Calculated properties

Q: What does GGA-PBEsol give for the band of the Hf-N stretch of N bonded to two C, Hf and Zn (mixed with the skeletal bend at N bonded to two C, Hf and Zn; skeletal bend at Zn bonded to N and three O; one mode per cell) at the reacting site after the step Zn-O-H* + Hf(NMe2)4 → Zn-O-Hf(NMe2)3* + HNMe2 (earlier: ZnMe2 binds at O-H and loses Me as CH4, then H2O replaces the grafted group's Me with OH, releasing CH4) on (101) surface of α-cristobalite SiO$_{2}$ with 4.9 Q³ silanols/nm² (in-plane cell area of 1.6 nm²) (remark: not checked against measurements; the product may have lower forms; rough, from few k-points)?
A: The infrared intensity per cell, sum of the two in-plane polarizations is 16 km/mol.